{"compound": "monoclinic Ca₂Zn₂AsPH₂", "space_group": "No. 8", "method": "r2SCAN meta-GGA", "average volume per atom [A^3/atom]": 17.3}
{"compound": "rhombohedral Ta₂RuCoSi₂", "space_group": "No. 166", "method": "PET-OMat-S (machine-learned potential)", "average volume per atom [A^3/atom]": 16.3}
{"compound": "triclinic Cu₂Sn₂As₂PSb", "space_group": "No. 1", "method": "DFT (PBEsol)", "average volume per atom [A^3/atom]": 24.0}
{"compound": "monoclinic Ba₂N₂Cl", "space_group": "No. 15", "method": "PET-MAD-S 1.6 (machine-learned potential)", "average volume per atom [A^3/atom]": 24.1}
{"compound": "monoclinic Ir₃Rh₅Sn₄", "space_group": "No. 6", "method": "r2SCAN meta-GGA", "average volume per atom [A^3/atom]": 15.8}
{"compound": "Y3PS2", "space_group": "C2/m", "method": "DFT (PBEsol)", "average volume per atom [A^3/atom]": 20.9}
{"compound": "monoclinic W₃Se₂S₃Te", "space_group": "No. 8", "method": "rev-vdW-DF2", "average volume per atom [A^3/atom]": 20.2}
{"compound": "orthorhombic Pd₄Ag₃AuZn₂", "space_group": "No. 38", "method": "PET-OMAD-S (machine-learned potential)", "average volume per atom [A^3/atom]": 15.0}
{"compound": "Sc4VFe3O12", "space_group": "P-1", "method": "DFT (PBEsol)", "remark": "doubtful", "average volume per atom [A^3/atom]": 9.3}
{"compound": "tetragonal Ca₄PbO₅", "space_group": "No. 79", "method": "SevenNet-0 (machine-learned potential)", "average volume per atom [A^3/atom]": 15.1}
{"compound": "Pb2CdSnTe4", "space_group": "P4mm", "method": "DFT (PBEsol)", "average volume per atom [A^3/atom]": 31.3}
{"compound": "trigonal Sb₄TeSe₃Br₄", "space_group": "No. 156", "method": "DFT-LDA", "average volume per atom [A^3/atom]": 29.0}